Simulation summary

Calculations on the reaction MoCl5 → MoCl4* + Cl* at a full inhibitor layer of pivalic acid (bound by tBuCOOH + OH* → C5H9O2* + H2O; 3.6 per nm²) on non-crystalline Al2O3 with 7.2 surface OH groups per square nanometer (1.11 nm² cell, gas at 10 Pa) with transition-state theory on optB88-vdW//r²SCAN+rVV10 (remark: not checked against measurements; from a constrained structure, not a true saddle; one patch of a glass that a learned potential made; the slab has a lower form; with estimated vibrations) yield a log10 of the rate constant of the reaction from the adsorbed state in s⁻¹ (400 °C) of -17.2. Calculations on the reaction Mo(NtBu)2(NMe2)2 → Mo(NtBu)(NMe2)2* + NtBu* (Mo(NtBu)2(NMe2)2 = bis(tert-butylimido)bis(dimethylamido)molybdenum) at a full inhibitor layer of bis(dimethylamino)dimethylsilane (bound by SiMe2(NMe2)2 → SiC4H12N* + C2H6N*; 1.3 per nm²) on bare W(110) slab (1.48 nm² cell, gas at 10 Pa) with transition-state theory on optB88-vdW//r²SCAN+rVV10 (remark: not checked against measurements; from a constrained structure, not a true saddle; the inhibitors move aside, over an unknown barrier; with estimated vibrations) yield a log10 of the rate constant of the reaction from the adsorbed state in s⁻¹ (250 °C) of -42.8. With transition-state theory on optB88-vdW//r²SCAN+rVV10, we obtain for the reaction Ru(tmm)(CO)3 → Ru(tmm)(CO)2* + CO (Ru(tmm)(CO)3 = tricarbonyl(trimethylenemethane)ruthenium) at a full inhibitor layer of butanethiol (bound by BuSH + OH* → C4H9S* + H2O; 3.3 per nm²) on non-crystalline HfO2 with 6.7 surface OH groups per square nanometer (1.19 nm² cell, gas at 10 Pa) (remark: not checked against measurements; a structure isn't fully relaxed; from a constrained structure, not a true saddle; one patch of a glass that a learned potential made; with estimated vibrations) a log10 of the rate constant of the reaction from the adsorbed state in s⁻¹ (250 °C) of -22.8. With transition-state theory on HSE06-D3(BJ)//r²SCAN+rVV10, we obtain for the reaction PhCOOH → C7H5O2* + H* (by O-H scission, opening one of the surface's Si-O bonds; PhCOOH = benzoic acid) on methylated amorphous SiO2 (a model of SiOCH), with 2.8 Si-CH3 and 1.4 OH per nm² (1.45 nm² cell, gas at 10 Pa) (remark: r2SCAN+rVV10 missed its lab check on sticking probabilities; one patch of a glass that a learned potential made; the slab may have a lower form; with estimated vibrations) a log10 of the rate constant of the reaction from the adsorbed state in s⁻¹ (250 °C) of -4.5. With transition-state theory on HSE06-D3(BJ)//r²SCAN+rVV10, we obtain for the reaction N-H* + Ru(EtCp)(dmpd) → N-Ru(dmpd)* + EtCpH (Ru(EtCp)(dmpd) = (2,4-dimethylpentadienyl)(ethylcyclopentadienyl)ruthenium) at a full inhibitor layer of butanal (bound by butanal → C4H8O*; 0.9 per nm²) on amorphous Si3N4 with 4.3×10¹⁴ cm⁻² NH2 and 4.3×10¹⁴ cm⁻² NH (1.16 nm² cell, gas at 10 Pa) (remark: not checked against measurements; crowded by its periodic images; its edge-sharing tetrahedra may be unusually reactive; one patch of a glass that a learned potential made; the slab has a lower form; with estimated vibrations) a log10 of the rate constant of the reaction from the adsorbed state in s⁻¹ (250 °C) of -8.8. With transition-state theory on optB88-vdW//r²SCAN+rVV10, we obtain for the reaction [C4H7O2]* + Ru(EtCp)2 → EtCp* + [C4H7O2]Ru(EtCp)* (Ru(EtCp)2 = bis(ethylcyclopentadienyl)ruthenium) at a full inhibitor layer of butanoic acid (bound by nPrCOOH → C4H7O2* + ½ H2; 6.3 per nm²), less one molecule per cell, on bare Ru(0001) (1.57 nm² cell, gas at 10 Pa) (remark: not checked against measurements; from a constrained structure, not a true saddle; with estimated vibrations) a log10 of the rate constant of the reaction from the adsorbed state in s⁻¹ (250 °C) of -59.7. Calculations on the reaction [C4H9S]* + Mo(NtBu)2(NMe2)2 → NMe2* + [C4H9S]Mo(NtBu)2(NMe2) (Mo(NtBu)2(NMe2)2 = bis(tert-butylimido)bis(dimethylamido)molybdenum) at a full inhibitor layer of butanethiol (bound by BuSH → C4H9S* + ½ H2; 5.9 per nm²) on bare Mo(110) (1.54 nm² cell, gas at 10 Pa) with transition-state theory on rev-vdW-DF2//r²SCAN+rVV10 (remark: not checked against measurements; a surface atom is drawn up, over an unknown barrier; an inhibitor lifts off the surface, over an unknown barrier; from a constrained structure, not a true saddle; with estimated vibrations) yield a log10 of the rate constant of the reaction from the adsorbed state in s⁻¹ (250 °C) of -71.1. Calculations on the reaction Hf(NMe2)4 → Hf(NMe2)3* + NMe2* (Hf(NMe2)4 = tetrakis(dimethylamido)hafnium) at a full inhibitor layer of ethanol (bound by EtOH → C2H5O* + ½ H2; 4.7 per nm²) on bare Cu(111) slab (1.48 nm² cell, gas at 10 Pa) with transition-state theory on optB88-vdW//r²SCAN+rVV10 (remark: not checked against measurements; from a constrained structure, not a true saddle; includes a rearrangement of the surface; the inhibitors move aside, over an unknown barrier; with estimated vibrations) yield a log10 of the rate constant of the reaction from the adsorbed state in s⁻¹ (250 °C) of -1.6.